Simulation summary

formula; case; functional; remark; result
bare Cu(111); ordered monolayer of the alkyne C12H5F17 (R-C≡CH → RCC* + ½ H2, R = 1H,1H,2H,2H-perfluorodecyl), 3.64 molecules per nm², 2 per cell; rev-vdW-DF2; -; "number of gauche defects in the chains 0 per cell; mean number of adsorbate–substrate bonds 4.5 per molecule; average C(molecule)–Cu(surface) bond distance 2.14 Å"
pristine anatase TiO2(101); ordered monolayer of the thiol C12H23F3S (R-SH → RS* + H*, R = 12,12,12-trifluorododecyl, H* on a surface anion), molecular coverage 2.58 nm⁻², 1 per periodic cell; rev-vdW-DF2; protons moved, so the layer isn't quite the equation's product; "number of gauche defects in the chains 0 per cell; mean number of adsorbate–substrate bonds 1 per molecule; bond distance between the adsorbate S and the surface Ti 2.71 Å"
(110) face of bare molybdenum; ordered monolayer of the carboxylic acid C12H24O3 (R-COOH → RCOO* + ½ H2, R = 11-hydroxyundecyl), molecular coverage 3.58 nm⁻², 1 per periodic cell; rev-vdW-DF2; a carboxylate has bent over, and binds through its carbon too; "number of gauche defects in the chains 0 per cell; mean number of adsorbate–substrate bonds 6 per molecule; average O(molecule)–Mo(surface) bond distance 2.17 Å; average C(molecule)–Mo(surface) bond distance 2.40 Å"